* bare Mo(110) slab, Mo(CO)6 adsorbed on a full inhibitor layer of butanal (bound by butanal → C4H7O* + ½ H2; 5.9 per nm²), slab cell with a surface area of 1.54 nm²: r2SCAN+rVV10 (remark: not checked against measurements) E_ads of the molecule (negative = bound) -0.51 eV
* polar orthorhombic ZrO2 (space group 29) with a cation-site Te fraction of 3.12%, fully relaxed, one Zr31TeO64 SQS, lowest unconstrained polarization switching pathway found for 32 f.u.: DFT (PBEsol) (remark: not checked against measurements) barrier height for polarization switching 44.0 meV per formula unit
* monoclinic As2Se3, interstitial magnesium atom: r2SCAN+rVV10 net atomic charge of Mg from Bader analysis, defect charge state +2 1.66 e, net atomic charge of Mg from Bader analysis, defect charge state +1 1.66 e, net atomic charge of Mg from Bader analysis, defect charge state 0 1.66 e
* hydroxylated m-ZrO2(-111) with 4.5 bridging OH/nm², band of the O-H stretch of OH bonded to two Zr (the lower in wavenumber of 2 such; one mode per cell) at the reacting site after the step O-H* + HfCl4 → O-HfCl3* + HCl, A_cell = 1.3 nm²: DFT (PBEsol) (remark: such values missed their lab check in r2SCAN+rVV10; the product may have lower forms) harmonic vibrational wavenumber ν̃ 3598 1/cm
* P at the (10-12)[1-210] symmetric tilt grain boundary in hcp Ru, taking the place of ruthenium atoms, 2.92 solute atoms per square nanometre: r2SCAN + Landauer transport (remark: this method missed its lab check on pure metals' clean boundaries; may not be converged) ΔRA relative to the clean boundary 0.006 fΩ m², ASR (area-specific resistance) 0.550 fΩ m², electron reflection coefficient R (mean) 48.9 %, Landauer conductance per unit area 0.8887 ×10¹⁵ S/m²
* Ga vacancy near the interface of Al2O3 on GaN(0001), d = 0.8 Å from interface 1 into GaN, (0001) Ga-face of GaN abutting Al2O3, NN: 3 N + 1 O: HISS (remark: one site in one model; the defect moves or rebonds away from this site; includes a wider rearrangement of the stack; not converged with the cell's size; a broken-symmetry spin state; the same calculation in HSE06 missed its lab check) Hubbard U of the defect level, U_eff, with q = +1 as the middle charge state -0.09 eV, Hubbard U of the defect level, U_eff, with q = 0 as the middle charge state -0.43 eV
* an isolated pair of neutral F and Sb atoms, lowest electronic state found, relative to the separate atoms: scalar-relativistic LDA (remark: not checked against measurements) interaction energy ΔE_int at 0.2 Å 8414.2 eV, interaction energy ΔE_int at 0.25 Å 5176.1 eV, interaction energy ΔE_int at 0.3 Å 3402.0 eV, interaction energy ΔE_int at 0.35 Å 2366.8 eV, interaction energy ΔE_int at 0.4 Å 1703.1 eV, interaction energy ΔE_int at 0.45 Å 1237.8 eV
* reaction Ir(cod)(Cp)* + O* → Ir(cyclo[CCHCHCHCH])(cod)* + OH* on Ir(211), cod: 1,5-cyclooctadiene: rev-vdW-DF2 (remark: this method puts whole depositions too far uphill) reaction energy with each species adsorbed separately -2.99 eV
* GeI → Ge + I (gas phase): CCSD(T)//ωB97X-D3(BJ) (remark: not checked against measurements; an atom's spin-orbit lowering may be too small) 0 K bond dissociation energy 2.77 eV
* gas-phase reaction SnCl3(NiPr2) → SnCl3 + NiPr2: ωB97M-V//PBE0-D3(BJ) (remark: not checked against measurements) bond dissociation enthalpy, ΔH_298 247.1 kJ mol⁻¹, Gibbs free energy of reaction at 298 K and 1 bar 189 kJ mol⁻¹, Gibbs free energy of reaction at 500 K and 1 bar 147 kJ mol⁻¹, Gibbs free energy of reaction at 700 K and 1 bar 107 kJ mol⁻¹
* CuAl2 in I4/mcm, No. 140, indium substituting for aluminum: DFT (r2SCAN) relaxation volume in a 192-site supercell 8.2 Å3, shortest defect–Cu distance 2.65 Å, off-centre displacement of the In defect atom from its site 0.11 Å, Q_Bader(In), defect atom -0.09 e
* one F atom replacing one O atom in amorphous In-Ga-Zn oxide (In:Ga:Zn atomic ratio 1:2:1), O site whose first coordination shell was Ga, Ga, In and Zn at 1.84, 1.93, 2.10 and 2.30 Å, respectively: hybrid DFT (HSE06) (remark: a learned potential made the glass; not checked against measurements; one site in one model) (1-/1+) thermodynamic transition level below the conduction band edge -0.31 eV